Calculated properties

clean Rh(111), surface Rh atom (bonded to 9 Rh, and to C and Ni of the adsorbate; 0.1 Å above the adsorbate-free surface's top heavy atom) beside the adsorbed product of the step Ni(CO)4 → Ni(CO)3* + CO*, surface concentration Γ = 1.01 nm⁻²; PBEsol ΔSCF on r2SCAN+rVV10 geometries (remark: its lab check passed, but had no case like this; the product may have lower forms); core-level Rh 3d5/2 binding energy (from the Fermi level, calibrated to one measured line) 306.90 eV; core-level Rh 3d5/2 binding-energy shift (relative to the substrate's own line) -0.32 eV